First-principles data

compound & case & method & remark & result \\
\hline
bare a-InGaZnO4 surface & Ga atom (in C4H10Ga; bonded to 2 C, and to 2 O of the surface) of reacted GaEt3 (split into C4H10Ga (on O) and C2H5 (on Ga)), at a coverage of 0.86/nm² & PBEsol ΔSCF on r²SCAN+rVV10 geometries & its lab check passed, but had no case like this; one small patch, and a learned potential made the glass; its calibration, in a metal, may not carry over; other products may be lower & Ga 2p3/2 XPS peak position on a binding-energy scale zeroed at the adsorbate-free surface's vacuum level and calibrated with one measured line 1122.03 eV \\
GaAs(110) fully covered with Ga-OH and As-H groups (one OH per top Ga, one H per top As) & surface Ga atom (bonded to O and 3 As; 1.4 Å below the surface's top heavy atom; one of 6 alike) & r²SCAN ΔSCF on r²SCAN+rVV10 geometries & its lab check passed, but had no case like this; the surface is metastable, as it has a lower form; its calibration, in a metal, may not carry over & Ga 2p3/2 XPS binding energy on the vacuum scale with single-line experimental calibration 1121.86 eV \\
fluorinated β-Ga2O3(010), with 2.9 terminal F and 8.7 bridging F per nm² & surface Ga atom (bonded to 3 O and F; 3.0 Å below the surface's top heavy atom; one of 4 alike) & PBEsol ΔSCF on r²SCAN+rVV10 geometries & its lab check passed, but had no case like this; the surface is metastable, as it has a lower form; its calibration, in a metal, may not carry over & Ga 2p3/2 XPS binding energy on the vacuum scale with single-line experimental calibration 1124.68 eV \\
clean GaN(10-10) & - & r²SCAN ΔSCF on r²SCAN+rVV10 geometries & its lab check passed, but had no case like this; its calibration, in a metal, may not carry over & BE(Ga 2p3/2) relative to E_vac for interior atoms ~5 Å beneath the surface (single-line experimental calibration) 1121.56 eV \\